First-principles data

Within hybrid DFT (HSE06), CaZn(CO3)2 (R-3) is found to have a calculated energy band gap of 6.18 eV.
BaSr4Te5 (C2/m) was studied in hybrid DFT (HSE06), where its calculated energy band gap equals 2.42 eV.
Ru8Te13S3 (R3) was studied in hybrid DFT (HSE06), where its calculated energy band gap equals 0.85 eV.
Within hybrid DFT (HSE06), NaSr3CrRu2ReO16 (P-4m2) is found to have a calculated energy band gap of 2.47 eV.
Mg17OsS18 (P4/mmm) was studied in hybrid DFT (HSE06), where its calculated energy band gap equals 1.13 eV.
Dy2O3 (R-3m) was studied in hybrid DFT (HSE06) (remark: 4f levels left out), where its calculated energy band gap equals 5.05 eV. Experiment gives Dy2O3 (Ia-3) a band gap of 4.9 eV.
Within hybrid DFT (HSE06), Cu3B5O9 (P212121) is found to have a calculated energy band gap of 3.42 eV.
Within hybrid DFT (HSE06), GaGe2P (Pmm2) is found to have a calculated energy band gap of 0.00 eV.
Within evGW0, InAl3P4 (Pmc21) is found to have a calculated energy band gap of 2.87 eV.
BaPbS4 (I4) was studied in r2SCANh, where its calculated energy band gap equals 2.05 eV.
CdZn3Be4Se8 (P-42m) was studied in DFT (r2SCAN), where its calculated energy band gap equals 2.73 eV.
Ba2MgO2F2 (I4/mmm) was studied in hybrid DFT (HSE06), where its calculated energy band gap equals 4.88 eV.
Ir2ZnGe2 (P-4c2) was studied in DFT (r2SCAN), where its calculated energy band gap equals 0.26 eV.
Na2NiGa6Al20O41 (C2/m) was studied in hybrid DFT (HSE06), where its calculated energy band gap equals 2.79 eV.
BeSn2Si2O7 (P-421m) was studied in DD-r2SCANH with spin-orbit coupling, where its calculated energy band gap equals 4.83 eV.
Tl2MoO6 (P321) was studied in DFT (r2SCAN), where its calculated energy band gap equals 1.68 eV.